Na2ThP2 in P-3m1 was studied in r2SCAN+rVV10, where its formation energy from the elements equals -1.03 eV atom⁻¹.

Within PBE barriers and bonds in kinetic Monte Carlo, Ag/Ag(100) (T = 390 K, F = 100 ML/s) is found to have a log₁₀ of the island number density in cm⁻² of 12.72 and a bare seed fraction at 1 ML of 7.73 %.

Within DFT (r2SCAN), the LiMgRhSn (111) surface in F-43m, no. 216 is found to have a surface formation energy of 0.93 J/m2.

SrTiO3 in R-3c, no. 167 was studied in r2SCAN+rVV10, where its mass per unit volume equals 5.15 g/cm³, its ΔE vs. competing phases equals -53 meV per atom and its cohesive energy per atom equals 6.61 eV atom⁻¹. Measurements on SrTiO3 (isometric, Pm-3m) find a density of 5.13 g/cm³ (single crystal).

Within r2SCAN+rVV10, Ba4O3I2 in C222, no. 21 is found to have a formation energy from the elements of -2.61 eV atom⁻¹.

Within DFT (PBE), the O-bridged dimer HS-Si-O-Si-H is found to have a steric and strain contribution to the energy of 0.12 eV per dimer and an ionization potential of 4.91 eV.

Within DFT (r2SCAN), the LaScCu2 (102) surface in P4/mmm, no. 123 (remark: perhaps lowered by a distortion) is found to have a surface formation energy of 1.10 J/m2.

the cation-first AlIn3PAs3/AlIn3As4 heterojunction with Ge–Ge pairs at +0.25% substrate strain was studied in DFT (PBEsol), where its absolute barrier strain equals 1.13 %.

the La2ON (001) surface in I41/amd, no. 141 was studied in DFT (r2SCAN), where its surface formation energy equals 0.87 J/m2.

SrAlSiN3 in Cc, no. 9 was studied in r2SCAN+rVV10, where its mass per unit volume equals 4.21 g/cm³, its ΔE vs. competing phases equals 1 meV per atom and its cohesive energy per atom equals 5.68 eV atom⁻¹. In experiments on SrAlSiN3 (orthorhombic, Cmc21), the density is 4.145 g/cm³ (calculated from X-ray cell).

the ThCr2Si2-type LaCo2P2 (001) surface in I4/mmm, no. 139 was studied in RPBE, where its RPBE adsorption energy of C equals 3.12 eV, its CH3 adsorption energy (RPBE) equals 0.24 eV and its DFT-RPBE adsorption energy of atomic carbon minus that of CH3 equals 2.88 eV.

Cs2CaF4 in I4/mmm was studied in hybrid DFT (HSE06), where its computed VBM–CBM gap equals 8.30 eV.

Within VASP (RPBE), a surface layer of Ir3Pt on the (0001) face of ruthenium is found to have a normalized first moment of the d-projected DOS of -2.17 eV, a minimum exchange energy with the second layer of 0.13 eV, a deviation of OH above the scaling line of 0.12 eV, a η_ORR of 0.925 V and a HER overpotential of 0.10 V.

AcPdBiTe in P4/nmm, no. 129 was studied in DFT (PBE), where its net spin moment equals 0.00 μ_B/atom.

SrPtBe in P213 was studied in r2SCAN+rVV10, where its mass per unit volume equals 7.79 g/cm³, its ΔE vs. competing phases equals 79 meV per atom, its cohesive energy per atom equals 4.59 eV atom⁻¹ and its DOS at E_F equals 0.49 per eV per atom.

1T-SiS2 in P-3m1 was studied in DFT (r2SCAN), where its mass per unit volume equals 2.63 g/cm³, its ΔE vs. competing phases equals 132 meV per atom and its cohesive energy per atom equals 4.15 eV atom⁻¹. In experiments on SiS2 (Ibam), the cohesive energy is 4.21 eV per atom (heats of formation). In experiments on SiS2 (orthorhombic, Ibam), the density is 2.02 g/cm³.

CdSc2O4 in Fd-3m, no. 227 was studied in hybrid DFT (HSE06), where its computed VBM–CBM gap equals 4.49 eV.

TmTaO4 in P2/c was studied in DFT (r2SCAN) (remark: 4f levels left out), where its computed lowest direct bandgap equals 4.98 eV.

2050 °C-annealed 4H-SiC grown in 10^−1 bar of hydrogen at 2050 °C (anion share 1) and doped to 10^19.3 Al atoms/cm³ and 10^20 Ge atoms/cm³ was studied in our DFT code (r2SCAN) (remark: hydrogen from H2 or its compound with the anion, whichever gives it the lower chemical potential), where its log10 of the hole concentration in cm⁻³ equals 18.54, its acceptor ionization energy equals 0.160 eV and its supersaturation Δμ equals -0.435 eV.

NaMgVO4 in Pnma, no. 62 was studied in DFT (r2SCAN), where its formation energy from the elements equals -2.66 eV atom⁻¹.

Within DFT (PBE), the PaOs3 (111) surface in Pm-3m, no. 221 is found to have an E_vac − E_F of 4.10 eV.

Zr6CCl12 in R-3, no. 148 was studied in r2SCAN+rVV10, where its ΔE vs. competing phases equals 45 meV per atom.

CsCaAl6Si2 in P4/mmm, no. 123 was studied in DFT (PBE), where its mass per unit volume equals 2.69 g/cm³, its ΔE vs. competing phases equals 45 meV per atom, its cohesive energy per atom equals 3.34 eV atom⁻¹ and its DOS at E_F equals 0.20 per eV per atom.

Within r2SCAN+rVV10, AuTh2N2H in R3m is found to have a net spin moment of 0.00 μ_B/atom.